Simulation summary

[r²SCAN (VASP, four layers)] atomic oxygen on a +8% strained Os(0001) surface: ΔE_ads(O, θ = 1/4 ML) = -3.32 eV, differential Ead of O (θ from 1/4 to 1/2 ML) = -2.39 eV, differential O adsorption energy from 1/2 to 1 ML = -1.52 eV, adsorption-induced work-function shift ΔΦ at θ = 1/4 ML = 0.035 eV, vertical vibrational frequency of oxygen at a coverage of 1/4 monolayer = 363 cm^-1
[the mean of r²SCAN and BEEF-vdW] O* on the Cu(111)-supported Fe monolayer: ΔE_ads(O, θ = 1/4 ML) = -3.27 eV, differential Ead of O (θ from 1/4 to 1/2 ML) = -2.41 eV, differential O adsorption energy from 1/2 to 1 ML = -1.58 eV, vertical vibrational frequency of oxygen at a coverage of 1/4 monolayer = 498 cm^-1, ΔE_swap of the top two layers with O adsorbed = 0.72 eV per atom
[the mean of r²SCAN and BEEF-vdW] oxygen adsorbed on a single atomic layer of platinum on osmium (0001) subjected to +4.5% strain: ΔE_ads(O, θ = 1/4 ML) = -0.836 eV, differential Ead of O (θ from 1/4 to 1/2 ML) = -0.564 eV, differential O adsorption energy from 1/2 to 1 ML = 0.479 eV, vertical vibrational frequency of oxygen at a coverage of 1/4 monolayer = 413 cm^-1, ΔE_swap of the top two layers with O adsorbed = 0.17 eV per atom
[the mean of r²SCAN and BEEF-vdW] oxygen on Ir_ML/Ru/Os(0001): ΔE_ads(O, θ = 1/4 ML) = -1.53 eV, differential Ead of O (θ from 1/4 to 1/2 ML) = -1.03 eV, differential O adsorption energy from 1/2 to 1 ML = -0.0842 eV, ΔE_swap of the top two layers with O adsorbed = -0.18 eV per atom
[PET-MAD (a learned potential)] atomic oxygen on a +2% strained V(110) surface: ΔE_ads(O, θ = 1/4 ML) = -6.43 eV, differential Ead of O (θ from 1/4 to 1/2 ML) = -5.83 eV, differential O adsorption energy from 1/2 to 1 ML = -4.92 eV, vertical vibrational frequency of oxygen at a coverage of 1/4 monolayer = 524 cm^-1
[r²SCAN (our DFT code, four layers)] oxygen on a monolayer of Ir on Pt on Pd(111): ΔE_ads(O, θ = 1/4 ML) = -2.36 eV, differential Ead of O (θ from 1/4 to 1/2 ML) = -1.86 eV, differential O adsorption energy from 1/2 to 1 ML = -0.974 eV, adsorption-induced work-function shift ΔΦ at θ = 1/4 ML = 0.10 eV
[PET-MAD (a learned potential)] oxygen on a monolayer of Pt on Ir on Pt(111) at -2.5% strain: ΔE_ads(O, θ = 1/4 ML) = -2.01 eV, differential Ead of O (θ from 1/4 to 1/2 ML) = -1.25 eV, differential O adsorption energy from 1/2 to 1 ML = 0.0729 eV, vertical vibrational frequency of oxygen at a coverage of 1/4 monolayer = 482 cm^-1
[the mean of r²SCAN and BEEF-vdW] O on V–Mo–V(110) under +2% strain: ΔE_ads(O, θ = 1/4 ML) = -5.31 eV, differential Ead of O (θ from 1/4 to 1/2 ML) = -4.71 eV, differential O adsorption energy from 1/2 to 1 ML = -3.76 eV, adsorption-induced work-function shift ΔΦ at θ = 1/4 ML = -0.01 eV, vertical vibrational frequency of oxygen at a coverage of 1/4 monolayer = 499 cm^-1, ΔE_swap of the top two layers with O adsorbed = 0.55 eV per atom